Nb3Ta2Mo2 (R-3m), on the lattice of Nb3Ru2Mo2 by PET-OMAD-S (machine-learned potential) → bulk modulus 250 GPa
Ba2SrY3Ag3Sn3 (Imm2), +2% biaxial strain in the (100) plane, other dimensions held by r2SCAN meta-GGA → mean distance to the nearest neighbour 3.321 Å, shortest distance from Sr to its first shell of neighbours 3.234 Å, longest distance from Sr to its first shell of neighbours 3.372 Å
C₃H₂₀N₄S₁₀ (No. 42) by r2SCAN+rVV10 → mean electron mass 0.99 electron masses
FeIn₂ (No. 70) by r2SCAN meta-GGA (remark: not the ground state) → net moment 0.8 μB per atom
In₂GaSe₂S (No. 156), under +3.6% shear between [11̄00] and [0001] by rev-vdW-DF2 → hole mass (harmonic mean over directions) 0.119 m_e, energy relative to the unstrained cell 1.234 meV/atom, shear stress 0.425 GPa
KLaFeCl₆ (No. 149), in the unit cell of KYFeCl₆ by r2SCAN meta-GGA → net moment 0.4 μB per atom
Ni₈AuInSn₂ (No. 156) by r2SCAN meta-GGA → density of states within about 0.4 eV of the Fermi level 0.824 states/eV per atom
Na₄K₂I₅Cl (No. 12), under +1.2% shear between [010] and [001] by HSE06 hybrid DFT → hole mass (harmonic mean over directions) 0.985 m_e, energy relative to the unstrained cell 0.104 meV/atom, shear stress 0.077 GPa